Calculated properties

Task: estimate the RPBE//rev-vdW-DF2 result for MoO$_{2}$Br$_{2}$(g) + 5/2 SiH$_{4}$(g) → MoSi$_{2}$(s) + 1/2 SiBr$_{4}$(g) + 3 H$_{2}$(g) + 2 H$_{2}$O(g) (remark: this method missed its lab check, putting depositions too far uphill).
Answer: ΔE$_{elec}$ of reaction -1.84 eV, reaction free energy at 200 °C with each gas at 1 bar -2.48 eV, reaction free energy at 300 °C with each gas at 1 bar -2.66 eV and reaction free energy at 400 °C with each gas at 1 bar -2.85 eV

Q: What does rev-vdW-DF2 give for the reaction Ti(CH3)Cl3(g) + 33/8 SiH2I2(g) → TiSi2(s) + 1/4 SiI3CH3(g) + 15/8 SiI4(g) + 9/4 H2(g) + 3/4 CH4(g) + 3 HCl(g) (remark: this method missed its lab check, putting depositions too far uphill)?
A: The ΔE$_{elec}$ of reaction is 0.87 eV, the reaction free energy at 200 °C with each gas at 1 bar is -0.29 eV, the reaction free energy at 300 °C with each gas at 1 bar is -0.53 eV and the reaction free energy at 400 °C with each gas at 1 bar is -0.77 eV.

Q: What does r2SCAN+rVV10//rev-vdW-DF2 give for the reaction 1/2 [RhCl(CO)2]2(g) + 1/2 H2O(g) → Rh(s) + 1/2 CO2(g) + 3/2 CO(g) + HCl(g) (remark: this method missed its lab check, putting depositions too far uphill)?
A: The ΔE$_{elec}$ of reaction is 1.44 eV, the reaction free energy at 200 °C with each gas at 1 bar is 0.01 eV, the reaction free energy at 300 °C with each gas at 1 bar is -0.25 eV and the reaction free energy at 400 °C with each gas at 1 bar is -0.51 eV.

Task: estimate the r2SCAN+rVV10//rev-vdW-DF2 result for the reaction Cu(hfac)2(g) + 16/3 NH3(g) → Cu(s) + 3 C2H2(g) + 4 CO(g) + 8/3 N2(g) + 12 HF(g) (hfac: hexafluoroacetylacetonate) (remark: this method missed its lab check, putting depositions too far uphill).
Answer: ΔE$_{elec}$ of reaction 10.40 eV, reaction free energy at 200 °C with each gas at 1 bar -2.23 eV, reaction free energy at 300 °C with each gas at 1 bar -4.59 eV and reaction free energy at 400 °C with each gas at 1 bar -6.95 eV

Task: estimate the r2SCAN+rVV10//rev-vdW-DF2 result for the reaction 3 MoO2Cl2(g) + 4 (CH3)2NNH2(g) → MoN(s) + 2 MoOCl3(g) + 4 HCN(g) + 4 CO(g) + 14 H2(g) + 3/2 N2(g) (remark: this method missed its lab check, putting depositions too far uphill).
Answer: ΔE$_{elec}$ of reaction 14.44 eV, reaction free energy at 200 °C with each gas at 1 bar -1.14 eV, reaction free energy at 300 °C with each gas at 1 bar -3.67 eV and reaction free energy at 400 °C with each gas at 1 bar -6.24 eV

Task: estimate the RPBE//rev-vdW-DF2 result for the reaction Co(iPr-dad)2(g) + AlH(CH3)2(g) → CoAl(s) + 14/3 CH3CCH(g) + 4 HCN(g) + 49/6 H2(g) (iPr-dad: 1,4-diisopropyl-1,4-diazabutadiene) (remark: this method missed its lab check, putting depositions too far uphill).
Answer: ΔE$_{elec}$ of reaction 13.43 eV, reaction free energy at 200 °C with each gas at 1 bar 0.88 eV, reaction free energy at 300 °C with each gas at 1 bar -1.27 eV and reaction free energy at 400 °C with each gas at 1 bar -3.43 eV

Task: estimate the r2SCAN+rVV10//rev-vdW-DF2 result for the reaction Ti(CH3CH(CH3)O)4(g) + 1/2 [AlI3]2(g) + 3/2 H2(g) → TiAl(s) + 2 CH3CH(CH3)OH(g) + 2 CH3C(CH3)O(g) + 3 HI(g) (remark: this method missed its lab check, putting depositions too far uphill).
Answer: ΔE$_{elec}$ of reaction 8.63 eV, reaction free energy at 200 °C with each gas at 1 bar 5.24 eV, reaction free energy at 300 °C with each gas at 1 bar 4.59 eV and reaction free energy at 400 °C with each gas at 1 bar 3.96 eV

Q: What does RPBE//rev-vdW-DF2 give for the reaction 3/2 [RhCl3]2(g) + 7/2 Si2H6(g) → Rh3Si4(s) + 3 SiHCl3(g) + 9 H2(g) (remark: this method missed its lab check, putting depositions too far uphill)?
A: The ΔE$_{elec}$ of reaction is -16.45 eV, the reaction free energy at 200 °C with each gas at 1 bar is -19.74 eV, the reaction free energy at 300 °C with each gas at 1 bar is -20.34 eV and the reaction free energy at 400 °C with each gas at 1 bar is -20.96 eV.

Task: estimate the RPBE//rev-vdW-DF2 result for the reaction Ru(C6H6)(chd)(g) + 3/2 HCHO(g) → Ru(s) + C6H6(g) + 3 C2H2(g) + 3/2 CO(g) + 5/2 H2(g) (chd: 1,3-cyclohexadiene) (remark: this method missed its lab check, putting depositions too far uphill).
Answer: ΔE$_{elec}$ of reaction 5.80 eV, reaction free energy at 200 °C with each gas at 1 bar 1.10 eV, reaction free energy at 300 °C with each gas at 1 bar 0.28 eV and reaction free energy at 400 °C with each gas at 1 bar -0.55 eV

Q: What does RPBE//rev-vdW-DF2 give for the reaction 19 Mo2N(s) + MoH2Cp2(g) → 10 Mo2C(s) + 19 MoN(s) + 6 H2(g) (remark: this method missed its lab check, putting depositions too far uphill)?
A: The ΔE$_{elec}$ of reaction is -4.32 eV, the reaction free energy at 200 °C with each gas at 1 bar is -7.15 eV, the reaction free energy at 300 °C with each gas at 1 bar is -7.49 eV and the reaction free energy at 400 °C with each gas at 1 bar is -7.81 eV.

Task: estimate the RPBE//rev-vdW-DF2 result for the reaction Ni(Me-amd)2(g) → Ni(s) + 7/2 C(s) + 2 N2(g) + 9/2 CH4(g) (Me-amd: N,N'-dimethylacetamidinate) (remark: this method missed its lab check, putting depositions too far uphill).
Answer: ΔE$_{elec}$ of reaction -4.39 eV, reaction free energy at 200 °C with each gas at 1 bar -8.19 eV, reaction free energy at 300 °C with each gas at 1 bar -8.88 eV and reaction free energy at 400 °C with each gas at 1 bar -9.56 eV

Q: What does RPBE//rev-vdW-DF2 give for the reaction Ti(N(CH3)2)3Cp(g) + SiH3N(CH3)2(g) → TiSi(s) + HN(CH3)2(g) + 3 CH3NCH2(g) + 5/2 C2H4(g) (remark: this method missed its lab check, putting depositions too far uphill)?
A: The ΔE$_{elec}$ of reaction is 2.77 eV, the reaction free energy at 200 °C with each gas at 1 bar is -0.80 eV, the reaction free energy at 300 °C with each gas at 1 bar is -1.51 eV and the reaction free energy at 400 °C with each gas at 1 bar is -2.21 eV.

Q: What does optB88-vdW//rev-vdW-DF2 give for the reaction RhCl(CO)2(g) + 2 Al(CH3)3(g) → RhAl(s) + Al(CH3)2Cl(g) + 2 CO(g) + 4 CH3(g) (remark: this method missed its lab check, putting depositions too far uphill)?
A: The ΔE$_{elec}$ of reaction is 4.26 eV, the reaction free energy at 200 °C with each gas at 1 bar is 1.42 eV, the reaction free energy at 300 °C with each gas at 1 bar is 0.92 eV and the reaction free energy at 400 °C with each gas at 1 bar is 0.42 eV.

Task: estimate the rev-vdW-DF2 result for the reaction Cu(hfac)(vtms)(g) + 7/6 [AlH(CH3)2]3(g) → CuAl2(s) + Al(hfac)(CH3)2(g) + 1/2 Al(CH3)3(g) + vtms(g) + 7/2 CH4(g) (hfac: hexafluoroacetylacetonate, vtms: vinyltrimethylsilane, SiC5H12) (remark: this method missed its lab check, putting depositions too far uphill).
Answer: ΔE$_{elec}$ of reaction -3.34 eV, reaction free energy at 200 °C with each gas at 1 bar -5.45 eV, reaction free energy at 300 °C with each gas at 1 bar -5.91 eV and reaction free energy at 400 °C with each gas at 1 bar -6.35 eV

Q: What does rev-vdW-DF2 give for the reaction Al(C2H5)3(g) + NiCp(NO)(g) → NiAl(s) + 5 C2H4(g) + CO(g) + 1/2 N2(g) (remark: this method missed its lab check, putting depositions too far uphill)?
A: The ΔE$_{elec}$ of reaction is 0.45 eV, the reaction free energy at 200 °C with each gas at 1 bar is -3.01 eV, the reaction free energy at 300 °C with each gas at 1 bar is -3.67 eV and the reaction free energy at 400 °C with each gas at 1 bar is -4.31 eV.

Q: What does RPBE//rev-vdW-DF2 give for the reaction 5/3 AlH3(N(CH3)3)(g) + WBr5(g) → W(s) + 5/3 AlBr3(g) + 5/3 N(CH3)3(g) + 5/2 H2(g) (remark: this method missed its lab check, putting depositions too far uphill)?
A: The ΔE$_{elec}$ of reaction is -4.44 eV, the reaction free energy at 200 °C with each gas at 1 bar is -6.46 eV, the reaction free energy at 300 °C with each gas at 1 bar is -6.84 eV and the reaction free energy at 400 °C with each gas at 1 bar is -7.23 eV.